{"compound": "W2Mo2Se3Te5", "space_group": "P3m1, no. 156", "system": "+1% axial strain in the [0001] direction", "method": "LDA", "calculated band gap [eV]": 0.4}
{"compound": "K2CaC2O6", "space_group": "R-3m, no. 166", "system": "-1.5% biaxial strain parallel to (0001), zero out-of-plane strain", "method": "PBE", "calculated band gap [eV]": 4.4}